r2SCAN run on oxygen vacancy with incorporated fluorine near the interface between amorphous HfO2 and the amorphous InGa3Zn2O8 beneath it, 1.4 Å into the amorphous InGa3Zn2O8 from interface 1 (remark: one site in one model; shallow levels aren't counted; includes a wider rearrangement of the stack) finished: most stable charge state over the full EF range of the a-InGa3Zn2O8 bandgap = 1 e
HSE06 run on an O vacancy near the interface of amorphous Al2O3 on amorphous InGa3Zn2O8, 3.1 Å into the amorphous Al2O3 from interface 2, at a site bonded to 3 Al (remark: one site in one model; shallow levels aren't counted; a lower structure may be missing) finished: most stable charge state over the full EF range of the a-InGa3Zn2O8 bandgap = 2 e